Ru3(CO)12/HCOOH thermal ALD process for Ru on Ru(0001), doses: 10 Pa for 2 s then 100 Pa for 10 s, with 5 s purges; a mean-field microkinetic model on r2SCAN+rVV10//rev-vdW-DF2 (worse than guessing on published processes) (remark: this model missed its lab check; the model has no sink for the precursor's carbon, so any that stays limits growth; unlimited, CVD-like growth from an endless supply of gas, with solid C favoured); net number of Ru atoms deposited per unit area per cycle at 100 °C 0.20 atoms/nm²; net number of Ru atoms deposited per unit area per cycle at 200 °C 87 atoms/nm²; net number of Ru atoms deposited per unit area per cycle at 300 °C 22000 atoms/nm²; net number of Ru atoms deposited per unit area per cycle at 400 °C 220000 atoms/nm²